DFT results

r2SCAN+rVV10 gives C4H10Cl2N10Zn (C2/c) (at 16 GPa) a maximum first-shell Zn–neighbour separation r_max of 1.925 Å and a volume change of -27.68 %. PBEsol gives Ti2FeIr2PdZnGa (I212121) (-1.2% uniaxial strain along [100]) a maximum first-shell Zn–neighbour separation r_max of 3.391 Å and a mean lateral strain ε_lat of 0.416 %.